Ge(100)-(2×1), with one H on each dimer atom, cell's unreacted Ge-H bonds (4, held in place) around the step Ge-H* + Hf(NMe2)4 → Ge-Hf(NMe2)3* + HNMe2, 1.3 nm² cell / PBEsol Born charges (remark: not checked against measurements; rough, from few k-points) / combined infrared band strength of their stretches prior to the step, for polarisation normal to the surface: 102 km/mol
EI fragmentation AlH(PH₃) + e⁻ → [PH₃]⁺ + AlH + 2e⁻ (gas phase) / PBE0-D3(BJ)//ωB97X-D3(BJ) (remark: not checked against measurements) / E_th (thermochemical, 0 K): 10.09 eV
transition state of the gas-phase ligand exchange Ru(EtCp)(dmpd) + AlH3 → RuH(dmpd) + AlH2(EtCp), singlet path, step 1 of 2; dmpd: 2,4-dimethylpentadienyl / ωB97X-D3(BJ) / magnitude of the imaginary vibrational frequency: 294 1/cm / bond length d_Ru–Al of the additional bond between the two reacting species: 3.06 angstrom / MBO(Ru–Al) for the additional bond between reactants 1 and 2: 0.18 / net Hirshfeld charge on the first reactant moiety: 0.29 e
the gas-phase dissociative ionization e⁻ + Ru(C4H6)(CO)3 → Ru(C4H6)(CO)2⁺ + CO + 2 e⁻, ligand: butadiene / PBE0-D3(BJ)//ωB97X-D3(BJ) (remark: not checked against measurements) / E_th (thermochemical, 0 K): 8.95 eV
a-Al₂O₃ substrate with 7.2 OH per nm² after the Ru(DMBD)(CO)₃ precursor has reacted to give surface-bound Ru(DMBD)(CO)₂ and free CO, H2 adsorbed, A = 1.11 nm² per cell / ωB97M-V//r2SCAN+rVV10 (remark: not checked against measurements; one patch of a glass that a learned potential made; the slab has a lower form) / molecular ΔE_ads (negative for binding): -0.12 eV
Si₂₂C₂₂O₃₃H₆₆ model of organosilicate glass (SiCOH) with a methyl-to-silicon ratio of 1, reaction Si-CH3 + HCl → Si-Cl + CH4 of one molecule with one Si-CH3 bond, one bond chosen for a low TS, 1.85 Å long, coordination 2 O + 2 C at the attacked Si and 3 H + 1 Si at the leaving C, angles to the bond at that C 111°, 111°, 113° / PBE0-D3(BJ) on r2SCAN+rVV10 geometries (remark: not checked against measurements; the glass is a bond-switching model) / encounter complex energy relative to the infinitely separated molecule and glass: -0.35 eV
gaseous SnH2(C2H4), name: (ethylene)dihydridotin / PBE0-D3(BJ)//ωB97X-D3(BJ) (remark: not checked against measurements) / ionization energy without geometry relaxation: 8.10 eV / adiabatic ionisation potential (AIP): 7.65 eV / adiabatic electron affinity (AEA) with the anion as a loose complex of fragments: 0.74 eV / vertical detachment energy of the anion (weakly bound fragments): 1.32 eV
NO(ads) on TiN(111) with NH termination, one NH on every next nitrogen lattice site, not dissociated, surface concentration 1.08E14 cm-2 / r2SCAN+rVV10 (remark: an idealized termination; a bond of the surface opens) / net atoms-in-molecules (Bader) charge on the adsorbate: -1.01 e / work function shift upon adsorption: 1.65 eV / absolute net spin population of the adsorbate from Hirshfeld analysis: 0.89 Bohr magnetons
single adatom of Mo on the W(110) substrate capped with one pseudomorphic Ta layer / DFT-PBEsol (remark: the same calculation in r2SCAN+rVV10 missed its lab check on metal adatoms; the added element's arrangement is assumed) / energy change on adsorbing an isolated atom on the surface (negative if bound): -5.280 eV
solid-phase Os(acac)3 (acac = acetylacetonate), hypothetical molecular crystal isostructural with the Ru analogue, space group P21/c, 4 f.u. per primitive cell, ordered approximation to a disordered crystal / PBE0-D4//rev-vdW-DF2 (remark: the same calculation in rev-vdW-DF2 missed its lab check on differences between like compounds) / vibrationless sublimation energy Δ_subE at 0 K: 134.6 kJ/mol / sublimation enthalpy at 298 K, estimated as the static lattice energy magnitude minus 2RT: 129.7 kJ/mol / dispersion component (D4) of the static energy of sublimation: 141.9 kJ/mol
diamond (C), substitutional arsenic dopant (As_{C}), in the q = +1 charge state / DFT (r2SCAN) / isotropic on-site force constant of As: 57.3 eV/Å²
amorphous In-Ga-Zn-O (In:Ga:Zn = 1:1:2), O atom (bonded to 1 In, 1 Ga and 1 Zn; 3.05 Å from the defect) at interstitial H (charge -1; as a hydroxyl; nearest metals In at 2.5 Å, In at 2.6 Å, Zn at 2.6 Å, Zn at 2.8 Å and In at 2.9 Å) / DFT (r2SCAN) (remark: such values missed their lab check; a learned potential made the glass; metals trap two of the electrons, and in HSE06 such forms are almost never as stable as charge +1) / ¹⁷O quadrupolar coupling constant C_Q: 4.23 MHz / asymmetry η_Q of the quadrupole coupling tensor: 0.52
TiO₂ (anatase, (101) surface, no adsorbates), ordered monolayer of the thiol C10H5F17S (R-SH → RS* + H*, R = 1H,1H,2H,2H-perfluorodecyl, H* on a surface anion), 1-molecule cell, 2.58 molecules/nm² / rev-vdW-DF2 (remark: this kind of calculation missed its lab check; such tilts were far too large; protons moved, so the layer isn't quite the equation's product) / chain tilt θ_t away from the perpendicular to the surface: 50 °
amorphous SiO₂ with 4.1×10¹⁴ OH/cm², reaction [C11H19O2]* + Hf(NMe2)4 → NMe2* + [C11H19O2]Hf(NMe2)3 (Hf(NMe2)4 = tetrakis(dimethylamido)hafnium) at a full inhibitor layer of 2,2,6,6-tetramethyl-3,5-heptanedione (enol) (bound by Hthd + OH* → C11H19O2* + H2O; 1.4 per nm²), A = 1.45 nm² per cell / ωB97M-V//r2SCAN+rVV10 (remark: not checked against measurements; a higher saddle may lie on the way; one patch of a glass that a learned potential made; the reference layer relaxed to a lower form; the slab has a lower form) / E_TS relative to the separated reactants: 2.12 eV / activation barrier relative to the adsorbed state: 3.13 eV
[Au(NH₃)₂(H₂O)₂]³⁺(aq) ⇌ [Au(NH₃)₂(OH)(H₂O)]²⁺(aq) + H⁺(aq) / LC-ωPBE-D3(BJ)/SMD//B3LYP-D4 with no outer waters and a literature proton hydration energy (remark: the same calculation in ωB97M-V/SMD missed its lab check; the method's mean absolute error on like measurements is 4.1 log units) / ionisation constant pKa at 25 °C: -9.8
near-interface Al_Ga plus F in an a-Al₂O₃/a-InGaZnO₄ stack, within non-crystalline InGaZnO₄, 0.4 Å from interface no. 1 / hybrid DFT (HSE06) (remark: one site in one model; this method missed its lab check) / isotropic hyperfine coupling constant A_iso of the 17O nucleus with the most spin density, charge state +2: -49.4 MHz